a learned potential, which relaxed it where DFT didn't predicts that Mn2 O5 Y2 (C2/m) has a volume after relaxation with a machine-learning potential only of 13.13 Å^3/atom, a formation energy (MLIP relaxation, no DFT) of -2.945 eV atom⁻¹ and an energy above hull after MLIP-only relaxation of 179 meV per atom.
the learned potential PET-OMATPES, at its own relaxed structure and not DFT's predicts that Fe2 Li1 O6 Sb1 (Fdd2) has a volume after relaxation with a machine-learning potential only of 10.79 Å^3/atom, a formation energy (MLIP relaxation, no DFT) of -1.629 eV atom⁻¹ and an energy above hull after MLIP-only relaxation of 91 meV per atom.
the learned potential PET-OMATPES, at its own relaxed structure and not DFT's predicts that CaVB2O6 (R-3) has a volume after relaxation with a machine-learning potential only of 10.26 Å^3/atom, a formation energy (MLIP relaxation, no DFT) of -2.782 eV atom⁻¹ and an energy above hull after MLIP-only relaxation of 43 meV per atom.
the learned potential PET-MAD, at its own relaxed structure and not DFT's gives Ba1 F1 Na2 Nb1 O4 (I4/mcm) a volume after relaxation with a machine-learning potential only of 15.59 Å^3/atom, a formation energy (MLIP relaxation, no DFT) of -2.840 eV atom⁻¹ and an energy above hull after MLIP-only relaxation of 85 meV per atom.
the learned potential PET-OMATPES, at its own relaxed structure and not DFT's predicts that Eu2 O4 Si1 (Cmcm) has a volume after relaxation with a machine-learning potential only of 14.75 Å^3/atom, a formation energy (MLIP relaxation, no DFT) of -3.170 eV atom⁻¹ and an energy above hull after MLIP-only relaxation of 0.0 meV per atom.
a learned potential, which relaxed it where DFT didn't gives Fe1 Se2 Tl2 (Ibam) a volume after relaxation with a machine-learning potential only of 26.57 Å^3/atom, a formation energy (MLIP relaxation, no DFT) of -0.322 eV atom⁻¹ and an energy above hull after MLIP-only relaxation of 28 meV per atom.
a learned potential, which relaxed it where DFT didn't gives Cu1 F4 O2 W1 (Amm2) a volume after relaxation with a machine-learning potential only of 15.69 Å^3/atom, a formation energy (MLIP relaxation, no DFT) of -2.143 eV atom⁻¹ and an energy above hull after MLIP-only relaxation of 92 meV per atom.
a learned potential, which relaxed it where DFT didn't predicts that Mn2 O4 Sr1 (P2_1/m) has a volume after relaxation with a machine-learning potential only of 11.40 Å^3/atom, a formation energy (MLIP relaxation, no DFT) of -2.383 eV atom⁻¹ and an energy above hull after MLIP-only relaxation of 53 meV per atom.
a learned potential, which relaxed it where DFT didn't predicts that Fe4 O12 Ti3 (P1) has a volume after relaxation with a machine-learning potential only of 10.47 Å^3/atom, a formation energy (MLIP relaxation, no DFT) of -2.398 eV atom⁻¹ and an energy above hull after MLIP-only relaxation of 72 meV per atom.
a learned potential, which relaxed it where DFT didn't predicts that Li2EuLuO4 (P21/m) has a volume after relaxation with a machine-learning potential only of 12.28 Å^3/atom, a formation energy (MLIP relaxation, no DFT) of -3.118 eV atom⁻¹ and an energy above hull after MLIP-only relaxation of 19 meV per atom.
the learned potential PET-MAD, at its own relaxed structure and not DFT's predicts that H1 Hg2 O5 Re1 (P-1) has a volume after relaxation with a machine-learning potential only of 17.26 Å^3/atom, a formation energy (MLIP relaxation, no DFT) of -1.184 eV atom⁻¹ and an energy above hull after MLIP-only relaxation of 2 meV per atom.
a learned potential, which relaxed it where DFT didn't gives Cu2 O5 Se1 (Fddd) a volume after relaxation with a machine-learning potential only of 11.82 Å^3/atom, a formation energy (MLIP relaxation, no DFT) of -0.732 eV atom⁻¹ and an energy above hull after MLIP-only relaxation of 70 meV per atom.
the learned potential PET-MAD, at its own relaxed structure and not DFT's predicts that As1 K1 O2 (Ima2) has a volume after relaxation with a machine-learning potential only of 18.95 Å^3/atom, a formation energy (MLIP relaxation, no DFT) of -1.557 eV atom⁻¹ and an energy above hull after MLIP-only relaxation of 113 meV per atom.
a learned potential, which relaxed it where DFT didn't gives Cu1 Hg1 O4 Rb4 (Imma) a volume after relaxation with a machine-learning potential only of 25.68 Å^3/atom, a formation energy (MLIP relaxation, no DFT) of -1.088 eV atom⁻¹ and an energy above hull after MLIP-only relaxation of 104 meV per atom.
a learned potential, which relaxed it where DFT didn't gives Al1 Sb1 Ti5 W1 (Pmm2) a volume after relaxation with a machine-learning potential only of 16.78 Å^3/atom, a formation energy (MLIP relaxation, no DFT) of -0.234 eV atom⁻¹ and an energy above hull after MLIP-only relaxation of 119 meV per atom.
a learned potential, which relaxed it where DFT didn't gives Ca2 Mn1 O6 Os1 (P2_1/c) a volume after relaxation with a machine-learning potential only of 11.31 Å^3/atom, a formation energy (MLIP relaxation, no DFT) of -2.287 eV atom⁻¹ and an energy above hull after MLIP-only relaxation of -3 meV per atom.
a learned potential, which relaxed it where DFT didn't predicts that H2 Ni1 (I4/mmm) has a volume after relaxation with a machine-learning potential only of 6.39 Å^3/atom, a formation energy (MLIP relaxation, no DFT) of 0.426 eV atom⁻¹ and an energy above hull after MLIP-only relaxation of 450 meV per atom.
a learned potential, which relaxed it where DFT didn't gives Ni1 O3 Tc1 (R3c) a volume after relaxation with a machine-learning potential only of 10.30 Å^3/atom, a formation energy (MLIP relaxation, no DFT) of -1.351 eV atom⁻¹ and an energy above hull after MLIP-only relaxation of 68 meV per atom.
a learned potential, which relaxed it where DFT didn't predicts that B2 Co9 Y1 (P6/mmm) has a volume after relaxation with a machine-learning potential only of 11.33 Å^3/atom, a formation energy (MLIP relaxation, no DFT) of -0.074 eV atom⁻¹ and an energy above hull after MLIP-only relaxation of 162 meV per atom.
the learned potential PET-OMATPES, at its own relaxed structure and not DFT's predicts that CrNbCl2F4 (C2/c) has a volume after relaxation with a machine-learning potential only of 21.63 Å^3/atom, a formation energy (MLIP relaxation, no DFT) of -2.501 eV atom⁻¹ and an energy above hull after MLIP-only relaxation of 77 meV per atom.
a learned potential, which relaxed it where DFT didn't predicts that O12 Os2 Sr3 Tc2 (C2) has a volume after relaxation with a machine-learning potential only of 12.32 Å^3/atom, a formation energy (MLIP relaxation, no DFT) of -1.937 eV atom⁻¹ and an energy above hull after MLIP-only relaxation of 43 meV per atom.
the learned potential PET-MAD, at its own relaxed structure and not DFT's predicts that Nb1 P1 Si1 (Pnma) has a volume after relaxation with a machine-learning potential only of 15.10 Å^3/atom, a formation energy (MLIP relaxation, no DFT) of -0.693 eV atom⁻¹ and an energy above hull after MLIP-only relaxation of 49 meV per atom.
a learned potential, which relaxed it where DFT didn't gives B6 C1 Mo1 Ti2 (R-3m) a volume after relaxation with a machine-learning potential only of 8.35 Å^3/atom, a formation energy (MLIP relaxation, no DFT) of -0.584 eV atom⁻¹ and an energy above hull after MLIP-only relaxation of 172 meV per atom.
a learned potential, which relaxed it where DFT didn't gives Al1 Pt4 Si3 Y2 (Ibam) a volume after relaxation with a machine-learning potential only of 17.49 Å^3/atom, a formation energy (MLIP relaxation, no DFT) of -1.027 eV atom⁻¹ and an energy above hull after MLIP-only relaxation of 112 meV per atom.
the learned potential PET-MAD, at its own relaxed structure and not DFT's gives Al2 Cs1 F7 (P4/mmm) a volume after relaxation with a machine-learning potential only of 13.89 Å^3/atom, a formation energy (MLIP relaxation, no DFT) of -3.686 eV atom⁻¹ and an energy above hull after MLIP-only relaxation of 60 meV per atom.
the learned potential PET-MAD, at its own relaxed structure and not DFT's gives Ba2 Mg1 (I4/mmm) a volume after relaxation with a machine-learning potential only of 51.34 Å^3/atom, a formation energy (MLIP relaxation, no DFT) of 0.005 eV atom⁻¹ and an energy above hull after MLIP-only relaxation of 71 meV per atom.
the learned potential PET-MAD, at its own relaxed structure and not DFT's gives PH5ClF3 (P21/m) a volume after relaxation with a machine-learning potential only of 11.72 Å^3/atom, a formation energy (MLIP relaxation, no DFT) of -1.108 eV atom⁻¹ and an energy above hull after MLIP-only relaxation of 44 meV per atom.
a learned potential, which relaxed it where DFT didn't gives Ir5 Ni2 Ta2 Te1 (I4/mmm) a volume after relaxation with a machine-learning potential only of 15.62 Å^3/atom, a formation energy (MLIP relaxation, no DFT) of -0.505 eV atom⁻¹ and an energy above hull after MLIP-only relaxation of 67 meV per atom.
a learned potential, which relaxed it where DFT didn't predicts that Hf9 Hg3 Re2 (P6_3/mmc) has a volume after relaxation with a machine-learning potential only of 20.67 Å^3/atom, a formation energy (MLIP relaxation, no DFT) of -0.010 eV atom⁻¹ and an energy above hull after MLIP-only relaxation of 250 meV per atom.
a learned potential, which relaxed it where DFT didn't predicts that Cs1 I3 Sn1 (Pnma) has a volume after relaxation with a machine-learning potential only of 42.58 Å^3/atom, a formation energy (MLIP relaxation, no DFT) of -0.996 eV atom⁻¹ and an energy above hull after MLIP-only relaxation of 73 meV per atom.
a learned potential, which relaxed it where DFT didn't gives Ca2 Mn3 O9 Sr2 (Imm2) a volume after relaxation with a machine-learning potential only of 12.27 Å^3/atom, a formation energy (MLIP relaxation, no DFT) of -2.658 eV atom⁻¹ and an energy above hull after MLIP-only relaxation of 48 meV per atom.
a learned potential, which relaxed it where DFT didn't predicts that Gd1 Li2 Mg6 Ru1 (P4/mmm) has a volume after relaxation with a machine-learning potential only of 20.86 Å^3/atom, a formation energy (MLIP relaxation, no DFT) of -0.058 eV atom⁻¹ and an energy above hull after MLIP-only relaxation of 32 meV per atom.